Calculated properties

Crystal; Space group; Method; Result
rhombohedral GaAlO3; R32, no. 155; r²SCAN; lattice thermal conductivity along the most conductive direction at room temperature (BTE, r2SCAN) 15.73 W/m·K
cubic ScRhTe; F-43m, no. 216; r²SCAN; lattice thermal conductivity along the most conductive direction at room temperature (BTE, r2SCAN) 13.13 W/m·K
orthorhombic La3InO6; Cmc21, no. 36; r²SCAN; lattice thermal conductivity along the most conductive direction at room temperature (BTE, r2SCAN) 3.88 W/m·K
Cd4ZnO5; R3m; r²SCAN; lattice thermal conductivity along the most conductive direction at room temperature (BTE, r2SCAN) 7.62 W/m·K
Ca3SiO5; P63mc; r²SCAN; lattice thermal conductivity along the most conductive direction at room temperature (BTE, r2SCAN) 3.58 W/m·K
orthorhombic Zn2VN3; Cmc21, no. 36; r²SCAN; "lattice thermal conductivity along the most conductive direction at room temperature (BTE, r2SCAN) 28.63 W/m·K; κ_L/κ_L,bulk for a grain size of 50 nm (r2SCAN, 300 K) 24.4 %"
monoclinic Cu2CdSiSe3S; Cm, no. 8; r²SCAN; lattice thermal conductivity along the most conductive direction at room temperature (BTE, r2SCAN) 3.49 W/m·K
AgCd2GaSe2S2; Cm; r2SCAN+rVV10; lattice thermal conductivity along the most conductive direction at room temperature (BTE, r2SCAN) 1.19 W/m·K
Tl2Cd5Se8; I-4m2; r2SCAN+rVV10; lattice thermal conductivity along the most conductive direction at room temperature (BTE, r2SCAN) 2.64 W/m·K
sinhalite (MgAlBO4); -; r²SCAN; lattice thermal conductivity along the most conductive direction at room temperature (BTE, r2SCAN) 23.46 W/m·K
CdAlSbSe; R3m; r2SCAN+rVV10; lattice thermal conductivity along the most conductive direction at room temperature (BTE, r2SCAN) 9.31 W/m·K
monoclinic Cu2HfTe3; C2/m, no. 12; r²SCAN; lattice thermal conductivity along the most conductive direction at room temperature (BTE, r2SCAN) 3.46 W/m·K